Computed values

According to rev-vdW-DF2, HfAg3 (space group Pm-3m) (remark: doubtful: it includes the strain energy of another functional's geometry) has a ΔE$_{f}$ of 0.21 eV per atom.

According to rVV10, Ag$_{2}$S$_{3}$ (space group R-3m) (pressurized to 5 GPa) has a density of states N(E) averaged over approximately E$_{F}$ ± 0.2 eV of 0.473 states/eV per atom.

According to BEEF-vdW, BiMoN3 (space group Ama2) has a m$_{e}$* of 0.46 m0.

At the sX-LDA level, Sr$_{2}$SH$_{2}$ (space group P-3m1) (under +2.25% shear between [1-100] and [0001]) shows a calculated direct gap E$_{g}$,dir of 3.480 eV and a median optical excitation energy of 7.221 eV.

At the PBEsol+DMFT level, Pd$_{4}$LiAg$_{2}$ (space group Immm) shows a highest long-lived on-site d-electron moment in the paramagnetic (PM) phase of 0.043 μB, a largest instantaneous d-shell moment m$_{inst}$ of 0.601 μB and a mass enhancement m*/m of 1.060.

At the DD-RSH-CAM level, SrCaMg$_{4}$O$_{6}$ (space group C2/m) shows a calculated direct gap E$_{g}$,dir of 6.566 eV.

According to rev-vdW-DF2, TiSn$_{2}$S$_{2}$Te$_{2}$Se$_{2}$ (space group C2/m) (-3% biaxial strain parallel to (100)) has a volume of 25.2 Å³/atom.

At the PBEsol+SOC level, Mo$_{3}$Cr$_{5}$ (space group P4/mmm) shows a density of states N(E) averaged over approximately E$_{F}$ ± 0.2 eV of 0.681 states/eV per atom.

According to GLLB-SC, CaGa4O7 (space group C2/c) has a calculated band-gap energy of 5.35 eV.

At the HSEsol level, Sc5Ag4Li (space group P4/mmm) shows a density of states N(E) averaged over approximately E$_{F}$ ± 0.2 eV of 0.645 states/eV per atom.

According to r²SCAN, CoGaAl (space group P4$_{2}$/mmc) has a volume of 14.5 Å³/atom.

According to PBEsol+SOC, LiGaMn2O6 (space group R3) (spins alternating (0001) planes) (remark: doubtful: it includes the strain energy of another functional's geometry) has a total energy relative to the ferromagnetically initialized calculation of -15.45 meV per Mn atom.